Computed values

Calculations on the gas-phase reaction [Li(NH2)]2 → 2 Li(NH2) with a collision-limit estimate on ωB97M-V//PBE0-D3(BJ) (remark: not checked against measurements) yield a common logarithm of an upper bound on the high-pressure-limit rate constant in s⁻¹ at 200 °C of -9.9, a common logarithm of an upper bound on the high-pressure-limit rate constant in s⁻¹ at 300 °C of -5.1 and a common logarithm of an upper bound on the high-pressure-limit rate constant in s⁻¹ at 400 °C of -1.7.
With a collision-limit estimate on ωB97M-V//PBE0-D3(BJ), we obtain for the gas-phase reaction MoOCl3 → MoOCl2 + Cl (remark: not checked against measurements) a common logarithm of an upper bound on the high-pressure-limit rate constant in s⁻¹ at 200 °C of -18.1, a common logarithm of an upper bound on the high-pressure-limit rate constant in s⁻¹ at 300 °C of -12.1 and a common logarithm of an upper bound on the high-pressure-limit rate constant in s⁻¹ at 400 °C of -7.8.
Calculations on the gas-phase reaction InMe2(dmae) → InMe2 + dmae (dmae: 2-dimethylaminoethoxo) with a collision-limit estimate on r2SCAN-D4//PBE0-D3(BJ) (remark: not checked against measurements) yield a common logarithm of an upper bound on the high-pressure-limit rate constant in s⁻¹ at 200 °C of -18.1, a common logarithm of an upper bound on the high-pressure-limit rate constant in s⁻¹ at 300 °C of -11.4 and a common logarithm of an upper bound on the high-pressure-limit rate constant in s⁻¹ at 400 °C of -6.6.
Calculations on the gas-phase reaction Mg(SiMe3)Cl → MgCl + SiMe3 with a collision-limit estimate on PBE0-D3(BJ) (remark: not checked against measurements) yield a common logarithm of an upper bound on the high-pressure-limit rate constant in s⁻¹ at 200 °C of -6.7, a common logarithm of an upper bound on the high-pressure-limit rate constant in s⁻¹ at 300 °C of -2.4 and a common logarithm of an upper bound on the high-pressure-limit rate constant in s⁻¹ at 400 °C of 0.7.
With a collision-limit estimate on ωB97M(2)//PBE0-D3(BJ), we obtain for the gas-phase reaction PI → P + I (remark: not checked against measurements) a common logarithm of an upper bound on the high-pressure-limit rate constant in s⁻¹ at 200 °C of -7.8, a common logarithm of an upper bound on the high-pressure-limit rate constant in s⁻¹ at 300 °C of -3.9 and a common logarithm of an upper bound on the high-pressure-limit rate constant in s⁻¹ at 400 °C of -1.2.
With a collision-limit estimate on CCSD(T)//PBE0-D3(BJ), we obtain for the gas-phase reaction ScCl2(NEt2) → ScCl2 + NEt2 (remark: not checked against measurements) a common logarithm of an upper bound on the high-pressure-limit rate constant in s⁻¹ at 200 °C of -24.2, a common logarithm of an upper bound on the high-pressure-limit rate constant in s⁻¹ at 300 °C of -16.6 and a common logarithm of an upper bound on the high-pressure-limit rate constant in s⁻¹ at 400 °C of -11.2.
With a collision-limit estimate on PBE0-D3(BJ), we obtain for the gas-phase reaction Si(tBu)(OMe)3 → Si(OMe)3 + tBu (remark: not checked against measurements) a common logarithm of an upper bound on the high-pressure-limit rate constant in s⁻¹ at 200 °C of -17.0, a common logarithm of an upper bound on the high-pressure-limit rate constant in s⁻¹ at 300 °C of -10.5 and a common logarithm of an upper bound on the high-pressure-limit rate constant in s⁻¹ at 400 °C of -5.9.
Calculations on the gas-phase reaction AuMe3(PF3) → AuMe3 + PF3 with a collision-limit estimate on CCSD(T)//PBE0-D3(BJ) (remark: not checked against measurements) yield a common logarithm of an upper bound on the high-pressure-limit rate constant in s⁻¹ at 200 °C of 6.6, a common logarithm of an upper bound on the high-pressure-limit rate constant in s⁻¹ at 300 °C of 8.6 and a common logarithm of an upper bound on the high-pressure-limit rate constant in s⁻¹ at 400 °C of 10.0.
Calculations on the gas-phase reaction SnF(OH)3 → SnF(OH)2 + OH with a collision-limit estimate on r2SCAN-D4//PBE0-D3(BJ) (remark: not checked against measurements) yield a common logarithm of an upper bound on the high-pressure-limit rate constant in s⁻¹ at 200 °C of -20.5, a common logarithm of an upper bound on the high-pressure-limit rate constant in s⁻¹ at 300 °C of -13.9 and a common logarithm of an upper bound on the high-pressure-limit rate constant in s⁻¹ at 400 °C of -9.2.
Calculations on the gas-phase reaction LaCp2(NEt2) → LaCp2 + NEt2 with a collision-limit estimate on ωB97M-V//PBE0-D3(BJ) (remark: not checked against measurements) yield a common logarithm of an upper bound on the high-pressure-limit rate constant in s⁻¹ at 200 °C of -19.7, a common logarithm of an upper bound on the high-pressure-limit rate constant in s⁻¹ at 300 °C of -12.9 and a common logarithm of an upper bound on the high-pressure-limit rate constant in s⁻¹ at 400 °C of -8.1.
Calculations on the gas-phase reaction GaMe2(OMe) → GaMe2 + OMe with a collision-limit estimate on r2SCAN-D4//PBE0-D3(BJ) (remark: not checked against measurements) yield a common logarithm of an upper bound on the high-pressure-limit rate constant in s⁻¹ at 200 °C of -22.7, a common logarithm of an upper bound on the high-pressure-limit rate constant in s⁻¹ at 300 °C of -15.5 and a common logarithm of an upper bound on the high-pressure-limit rate constant in s⁻¹ at 400 °C of -10.5.
With a collision-limit estimate on r2SCAN-D4//PBE0-D3(BJ), we obtain for the gas-phase reaction Ti(NMe2)2(OiPr)2 → Ti(NMe2)2(OiPr) + OiPr (remark: not checked against measurements) a common logarithm of an upper bound on the high-pressure-limit rate constant in s⁻¹ at 200 °C of -27.0, a common logarithm of an upper bound on the high-pressure-limit rate constant in s⁻¹ at 300 °C of -18.7 and a common logarithm of an upper bound on the high-pressure-limit rate constant in s⁻¹ at 400 °C of -12.8.